First-principles data

Crystal & Symmetry & Case & Method & Remark & Result \\
\hline
NiAl$_4$ & I4/mmm & - & DFT (LDA) & doubtful & D(E) averaged from about 0.4 eV below to about 0.4 eV above E$_F$ 0.384 states/eV per atom \\
Ti$_7$GaN$_2$ & Fm$\bar{3}$m & - & r²SCAN+D3(BJ)-ATM & doubtful: the average over energy may be far from the value at the Fermi level itself, and can even change the other way & D(E) averaged from about 0.4 eV below to about 0.4 eV above E$_F$ 0.822 states/eV per atom \\
MnAl & Pm-3m & Pt substituting for Mn, 25% Pt & r²SCAN+rVV10 & - & D(E) averaged from about 0.4 eV below to about 0.4 eV above E$_F$ 0.432 states/eV per atom; near-E$_F$ spin polarization -29.35 %; total spin moment per cell 9.637 μB; largest atomic spin magnetic moment 3.411 μB \\
Ti$_4$TaAl$_5$ & P4/mmm & Pb-on-Al substitution (site 2 of 3), 1 in 20 & DFT-r2SCAN & - & D(E) averaged from about 0.4 eV below to about 0.4 eV above E$_F$ 0.719 states/eV per atom \\
ordered Sn$_{0.4}$Si$_{0.2}$Ge$_{0.4}$ & Cm & P-on-Ge substitution (next to 1 Ge, 1 Si and 2 Sn), 25% P & DFT-HSE06 & - & D(E) averaged from about 0.4 eV below to about 0.4 eV above E$_F$ 0.192 states/eV per atom \\
CaRhAl$_5$ & P4/mmm & Pb-on-Al substitution (12-fold site), 1 in 20 & DFT-PBEsol & - & D(E) averaged from about 0.4 eV below to about 0.4 eV above E$_F$ 0.327 states/eV per atom \\
HfZrRuRh & F$\bar{4}$3m & neutral Zr on the Hf site, 32-atom cell & r²SCAN+SOC & - & D(E) averaged from about 0.4 eV below to about 0.4 eV above E$_F$ 0.737 states/eV per atom \\
Li2PdSb & F-43m & neutral Pd-on-Li antisite (next to 4 Li and 4 Pd), 32-atom cell & DFT-HSE06 & - & D(E) averaged from about 0.4 eV below to about 0.4 eV above E$_F$ 0.278 states/eV per atom \\
Mo$_3$Pb & Pm$\bar{3}$n & - & DFT-PBEsol & - & D(E) averaged from about 0.4 eV below to about 0.4 eV above E$_F$ 0.631 states/eV per atom \\
UAu$_2$Al & Pnma & - & DFT-HSE06 & not the ground state & D(E) averaged from about 0.4 eV below to about 0.4 eV above E$_F$ 0.506 states/eV per atom; near-E$_F$ spin polarization 15.75 %; largest atomic spin magnetic moment 2.534 μB \\
Nb$_5$Pt$_4$Cu & P4/mmm & neutral Nb-site vacancy (site 3 of 3), 40-atom cell & DFT-PBEsol & doubtful & D(E) averaged from about 0.4 eV below to about 0.4 eV above E$_F$ 0.753 states/eV per atom \\
rock-salt chromium nitride & Fm$\bar{3}$m & Pd-on-Cr substitution, 1 in 16 & MS1 & not the ground state & D(E) averaged from about 0.4 eV below to about 0.4 eV above E$_F$ 0.456 states/eV per atom; near-E$_F$ spin polarization 59.90 %; largest atomic spin magnetic moment 2.748 μB \\
LaI$_2$ (lanthanum diiodide) & Cm & neutral I-site vacancy (site 1 of 2), 36-atom cell & optB88-vdW & - & D(E) averaged from about 0.4 eV below to about 0.4 eV above E$_F$ 0.864 states/eV per atom \\
V$_3$Ag$_2$ & I4/mmm & Fe-on-vanadium substitution (8-fold site), 1 in 15 & r²SCAN+rVV10 & - & D(E) averaged from about 0.4 eV below to about 0.4 eV above E$_F$ 0.883 states/eV per atom \\
AuAg$_2$Sn & P4/mmm & - & AM05 & - & D(E) averaged from about 0.4 eV below to about 0.4 eV above E$_F$ 0.312 states/eV per atom \\
IrCu$_2$Al$_4$ & Cmmm & - & HSEsol & - & D(E) averaged from about 0.4 eV below to about 0.4 eV above E$_F$ 0.177 states/eV per atom \\
NbMoSn$_2$S$_8$ & Pmm2 & Sb-on-Sn substitution (site 2 of 2), 1 in 4 & HISS+SOC & - & D(E) averaged from about 0.4 eV below to about 0.4 eV above E$_F$ 0.212 states/eV per atom \\
Hf3Cu4Si4 & C2/m & - & DFT-HSE06 & - & D(E) averaged from about 0.4 eV below to about 0.4 eV above E$_F$ 0.308 states/eV per atom \\
PtPd3Al3Si & R3 & - & DFT-PBEsol & - & D(E) averaged from about 0.4 eV below to about 0.4 eV above E$_F$ 0.260 states/eV per atom \\
ScHf$_4$In$_5$ & P4/mmm & neutral In on the Sc site, 40-atom cell & DFT-r2SCAN & - & D(E) averaged from about 0.4 eV below to about 0.4 eV above E$_F$ 0.561 states/eV per atom \\
LaThPt4Si4 & C2/m & As substituting for Si (site 2 of 2), 1 in 12 & DFT-r2SCAN & - & D(E) averaged from about 0.4 eV below to about 0.4 eV above E$_F$ 0.371 states/eV per atom \\
YVGe & P4/nmm & Zr substituting for Y, 1 in 8 & DFT-PBEsol & - & D(E) averaged from about 0.4 eV below to about 0.4 eV above E$_F$ 0.816 states/eV per atom; near-E$_F$ spin polarization -3.11 %; total spin moment per cell 3.83 μB; largest atomic spin magnetic moment 0.212 μB \\
MoW$_2$Pt$_6$Cu$_3$ & Cmmm & - & optPBE-vdW & - & D(E) averaged from about 0.4 eV below to about 0.4 eV above E$_F$ 0.565 states/eV per atom; excess enthalpy over a mechanical mixture of P4/mmm WPt$_2$Cu and P4/mmm MoPt$_2$Cu -1.507 meV/atom \\
MnFe & P$\bar{6}$m2 & Mo-on-Fe substitution, 1 in 18 & HSE12s & - & D(E) averaged from about 0.4 eV below to about 0.4 eV above E$_F$ 0.572 states/eV per atom \\
NbW$_3$S$_5$Se$_3$ & P3m1 & neutral W-site vacancy (site 3 of 3), 36-atom cell & GFN1-xTB (tight binding) & - & D(E) averaged from about 0.4 eV below to about 0.4 eV above E$_F$ 0.473 states/eV per atom \\
MgY$_4$Ga$_3$ & P4/mmm & - & r²SCAN+SOC & - & D(E) averaged from about 0.4 eV below to about 0.4 eV above E$_F$ 0.511 states/eV per atom \\
orthorhombic ruthenium diboride & - & Al-on-Ru substitution, 1 in 8 & r²SCAN+SOC & - & D(E) averaged from about 0.4 eV below to about 0.4 eV above E$_F$ 0.253 states/eV per atom \\
Ti$_6$IrPd & Pm$\bar{3}$ & Co-on-Ir substitution, 1 in 4 & DFT-PBEsol & - & D(E) averaged from about 0.4 eV below to about 0.4 eV above E$_F$ 1.357 states/eV per atom \\
Cu3NiTe4 & P-43m & - & DFT-HSE06 & - & D(E) averaged from about 0.4 eV below to about 0.4 eV above E$_F$ 0.526 states/eV per atom \\
Rh$_2$PtNi & P4/mmm & - & DFT-PBEsol & - & D(E) averaged from about 0.4 eV below to about 0.4 eV above E$_F$ 1.441 states/eV per atom; largest atomic spin magnetic moment 0.818 μB \\
CaZnSn & P63mc & In substituting for Sn, 1 in 8 & r²SCAN+SOC & - & D(E) averaged from about 0.4 eV below to about 0.4 eV above E$_F$ 0.145 states/eV per atom \\
Sc3Cu2Ga9 & C2/m & Hf substituting for Sc (next to 2 Cu and 10 Ga), 1 in 6 & r²SCAN+SOC & - & D(E) averaged from about 0.4 eV below to about 0.4 eV above E$_F$ 0.305 states/eV per atom \\